Calculated properties

According to PBE+D4, the (110) surface plane of tetragonal CuAlTe2 (space group I-42d) (4.2 Å film) has a conduction band minimum below the vacuum level of 3.66 eV.